HSE06 hybrid DFT gives near-interface N vacancy in HfO2/GaN(0001) (6.2 Å into the GaN from interface 2, the N face, (000-1), of GaN against HfO2, total charge +2, reaction: H in the N vacancy → the vacancy + H on a nearby anion) (remark: one path at one site in one model; an end point may not be fully relaxed; a higher saddle may be missing; not checked against measurements) an energy barrier from the initial state to the transition state of 2.26 eV.
r2SCAN+rVV10 predicts that tetragonal (P42/nmc) Hf0.5Zr0.5O2 with N on 3.12% of the anion sites and F on 3.12% of the anion sites (stress-free, one quasi-random Hf16Zr16O60N2F2 cell) (remark: this method missed its lab check; the tetragonal cell is distorted, and is tetragonal only on average) has a total energy relative to the ferroelectric orthorhombic phase (Pca21) of 52.8 meV per formula unit.
rev-vdW-DF2 gives the reaction MoCp2Cl2* → MoCpCl2* + (Cp)* on Mo(110) precovered with 9.1 NH per nm² (1.75 nm² cell) (remark: this method missed its lab check on clean surfaces' barriers; the layer has a lower arrangement that the search missed; the layer rearranges into a higher form than its reference, and a lower one may exist; the clean surface's value is doubtful; the clean surface was searched harder than the layer; only an estimate, as no saddle converged; it binds differently on the clean surface) a ΔETS relative to the clean surface (gas-phase reference for both) of 2.37 eV.
r2SCAN with a full core hole gives an O atom (of a hydroxyl; neighbours Ga at 2.00 Å (which has 5 O), Zn at 2.04 Å (4 O), In at 2.35 Å (6 O); H at 0.974 Å; 0.97 Å from the defect) at interstitial H (charge +1; as a hydroxyl; nearest metals Ga at 2.4 Å, In at 2.5 Å, Zn at 2.6 Å, Zn at 2.7 Å and In at 3.2 Å) in amorphous phase of In-Ga-Zn-O with 2:1:3 cation stoichiometry (1 eV broadening, energy scale calibrated to ZnO's measured peak) (remark: such values missed their lab check; a learned potential made the glass; includes a lasting rearrangement of the glass) an O K-edge absorption onset at a cross section of 0.25 Mb of 533.59 eV, a normalized first moment of the O K-edge XAS spectrum over 528–548 eV of 539.64 eV, an oxygen K-edge absorption peak energy (1st of 3 peaks) of 535.7 eV, an E_peak (O K-edge XAS, 2nd of 3 peaks) of 539.1 eV and a position of the 3rd of 3 oxygen K-edge X-ray absorption peaks of 541.0 eV.
r2SCAN meta-GGA predicts that an added Ti atom in a-Si2N2O (charge 0, mean over cells' lowest sites) (remark: this method missed its lab check; a learned potential made the glass; the guest binds to a flaw of the glass in some cells) has a shortest Ti–X distance (X = any atom) of 1.90 angstrom.
HISS predicts that a N-on-O substitution in rock salt magnesium oxide (net spin 1 μB at charge 0 and 0 μB at charge -1) has a ΔQ (0/-1) of 1.38 amu^½ Å and a maximum atomic displacement between charge states 0 and -1 of 0.10 angstrom.
r2SCAN meta-GGA gives an In atom (bonded to 6 O; 3.29 Å from the defect) at interstitial H (charge -1; as H on metal; nearest metals In at 1.8 Å, In at 2.0 Å, Ga at 2.9 Å, In at 3.1 Å and In at 3.3 Å) in amorphous In-Ga oxide (In:Ga = 3:1) (remark: not checked against measurements; a learned potential made the glass; usually not the lowest form at this charge; without the cell's charged background, about 0.2 eV higher per unit of positive charge; with the core hole its sign may differ) an In 1s binding energy shift in the initial-state approximation, relative to the In mean in the pristine film of 0.07 eV and an initial-state In 1s core-level binding energy shift relative to the same atom in the defect-free structure of -0.06 eV.
r2SCAN meta-GGA predicts that an O atom (neighbours Ga at 1.96 Å (which has 4 O), Zn at 1.97 Å (4 O), Zn at 2.14 Å (4 O), Zn at 2.14 Å (4 O); 1.78 Å from the defect) at an O vacancy (charge +2; the missing O was bonded to 1 Ga and 3 Zn; nearest metals Ga at 1.8 Å, Zn at 2.0 Å, Zn at 2.3 Å, Zn at 2.5 Å and Ga at 2.9 Å) in amorphous In-Ga-Zn oxide (In:Ga:Zn = 1:1:4) (remark: such values missed their lab check; a learned potential made the glass) has a C_Q(¹⁷O) of -4.15 MHz and an asymmetry parameter η of the electric field gradient tensor of 0.62.
r2SCAN with a full core hole predicts that an O atom (neighbours Zn at 1.92 Å (which has 4 O), Zn at 1.93 Å (4 O), Zn at 1.95 Å (5 O), Zn at 2.07 Å (5 O)) in amorphous Ga-Zn mixed oxide with a molar Ga-to-Zn ratio of 1:2 (defect-free, quenched sample 6, 1 eV broadening, energy scale calibrated to ZnO's measured peak) (remark: not checked against measurements; a learned potential made the glass) has an O K-edge XANES peak height (absolute cross section, peak 1 of 3) of 0.85 Mb, a σ_peak (O K-edge, 2nd of 3 peaks) of 1.02 Mb and a σ_peak (O K-edge XAS, peak 3 of 3) of 0.53 Mb.
PBEsol on HSE06 geometries gives Ti on Ge's site in α-quartz GeO2 in P3121 (charge +1, spin 1/2, about C1 symmetry, nucleus: Ge with 4 O at 1.73 to 1.76 Å, 4.36 Å from the atom with the most spin) (remark: a lower, rearranged state exists; the isotropic part lacks core polarization) a ⁷³Ge isotropic HF parameter a of 1.76 MHz and a ⁷³Ge dipolar hyperfine constant T (A∥ = a_iso + 2T) of -0.02 MHz.
r2SCAN+rVV10 predicts that a gain peak (mostly the O-H stretch of hydrogen-bonded OH bonded to two Hf; the 2nd highest in wavenumber of 3 such) in the infrared difference spectrum (after less before, reacting groups only, field normal to the surface, 20 cm-1 line width) of the step O-H* + TaCl5 → O-TaCl4* + HCl on HfO2(-111) (monoclinic, hydroxylated, terminal OH 2.3/nm², bridging OH 2.3/nm²) (1.3 nm² cell) (remark: such values missed their lab check in r2SCAN+rVV10; the product may have lower forms) has a band position (harmonic approximation) of 3326 cm⁻¹.
r2SCAN meta-GGA predicts that Ir_Si at a Lomer edge dislocation in Si (silicon) in Fd-3m (Burgers vector 1/2⟨110⟩, line along ⟨110⟩, glide plane (001), core structure: 5/7 ring, one defect per 15.4 Å of line) (remark: this method missed its lab check; may be much too strong, as the cell's other dislocations add to the shear; the crystal between the cell's cores is strongly sheared) has a segregation energy to the dislocation with EF at VBM + 0.21 eV, sign chosen so that positive means attraction of 0.37 eV and a segregation energy to the dislocation with EF at VBM + 0.54 eV, sign chosen so that positive means attraction of 0.93 eV.
RPBE//rev-vdW-DF2 gives SiH3Cl(ad) → SiH2Cl(ad) + H(ad) on Ni/Si-terminated NiSi(111) precovered with CH2CHCH2 at 1.7 × 10¹⁴ cm⁻² (1.16 nm² cell) (remark: not checked against measurements) an energy change of the surface reaction, each species adsorbed on its own of -1.22 eV.
r2SCAN meta-GGA gives Zn solute at the Σ9 (111)/(-1-15)[1-10] asymmetric tilt GB in fcc Cu (substituting for Cu 1.4 Å from the boundary plane, one solute atom per 1.00 nm²) (remark: this method missed its lab check) a dopant or impurity segregation energy, bulk Cu substitutional site as zero (negative if trapped) of -0.06 eV.
RPBE//rev-vdW-DF2 gives the elementary step Rh(hfac)(CO)2* → Rh(hfac)(CO)* + CO* on Al-precovered Rh(111) (11.4 Al/nm²) (1.57 nm² cell, hfac: hexafluoroacetylacetonate) (remark: the layer has a lower arrangement that the search missed; the surface itself rearranges; the search may have missed a lower arrangement of the layer) an Ea,app (from the gas-phase reactant) of -2.69 eV.
r2SCAN on HSE06 geometries predicts that P on Si's site next to a vacancy of Hf in HfSiO4 in I41/amd (charge 0, spin 1/2, about C1 symmetry, nucleus: Hf with 8 O at 2.10 to 2.27 Å, 4.55 Å from the atom with the most spin) (remark: this charge is never the stable one) has an integrated spin magnetization in the atom's Voronoi volume of -0.001 electrons.